{"compound": "Br2/Si(111):H, with each top-layer Si bonded to a single H", "system": "not dissociated, surface concentration 0.87E14 cm-2", "method": "RPBE-D3//r2SCAN+rVV10", "remark": "not checked against measurements; at best metastable, as a reacted form is lower in r2SCAN+rVV10", "electronic adsorption energy ΔE_ads, exothermic negative [eV]": -0.29}
{"compound": "CH3NCH2* on Si-terminated Mo3Si(110)", "method": "optB88-vdW//rev-vdW-DF2", "remark": "the same calculation in rev-vdW-DF2 missed its lab check", "adsorbate binding energy (negative = attractive) [eV]": -1.66, "formation energy referenced to gas-phase CH4, NH3 and H2 [eV]": 1.39}
{"compound": "ZrCl4 adsorbed on OH-terminated amorphous InGaZnO4 (6.9 OH nm⁻²)", "system": "not dissociated, surface concentration 0.86E14 cm-2", "method": "rev-vdW-DF2//r2SCAN+rVV10", "remark": "not checked against measurements; one small patch, and a learned potential made the glass; the surface is metastable, as it has a lower form; a bond of the surface opens", "electronic adsorption energy ΔE_ads, exothermic negative [eV]": -2.54}
{"compound": "adsorbed HF on the NH-terminated TiN(111) surface, with NH groups occupying all of the next N positions", "system": "not dissociated, surface concentration 1.08E14 cm-2", "method": "vdW-DF2", "remark": "not checked against measurements; an idealized termination", "electronic adsorption energy ΔE_ads, exothermic negative [eV]": -0.33}
{"compound": "(3-dimethylaminopropyl)dimethylindium adsorbed on hydroxylated α-Al2O3(0001), with 15.3 bridging OH per nm²", "system": "coverage 0.73 per nm², intact", "method": "HSE06-D3//r2SCAN+rVV10", "remark": "not checked against measurements", "electronic adsorption energy ΔE_ads, exothermic negative [eV]": -0.91}
{"compound": "Zr(NEtMe)4 adsorbed on hydroxylated hexagonal La2O3(0001), with 10.0 OH per nm²", "system": "not dissociated, surface concentration 0.83E14 cm-2", "method": "ωB97M-V//r2SCAN+rVV10", "remark": "not checked against measurements; one of several forms of this termination; the surface is metastable, as it has a lower form; a bond of the surface opens", "electronic adsorption energy ΔE_ads, exothermic negative [eV]": -2.05}
{"compound": "CO adsorbed on a bare Cu2O(111) slab", "system": "not dissociated, surface concentration 0.81E14 cm-2", "method": "rev-vdW-DF2//r2SCAN+rVV10", "remark": "distant slab atoms move, so it may depend on the cell's size; the surface is metastable, as it has a lower form", "electronic adsorption energy ΔE_ads, exothermic negative [eV]": -1.47}
{"compound": "benzotriazole adsorbed on fluorinated monoclinic HfO2(-111), with 18.3 F per nm²", "system": "coverage 0.76 per nm², intact", "method": "rev-vdW-DF2//r2SCAN+rVV10", "remark": "not checked against measurements; the surface is metastable, as it has a lower form; a bond of the surface opens", "electronic adsorption energy ΔE_ads, exothermic negative [eV]": -1.35}